orthorhombic antiperovskite Sr3SiO; r2SCAN; incompressibility: 50 GPa
Co1 Sc1 Si1 (Pnma); PBEsol; incompressibility: 152 GPa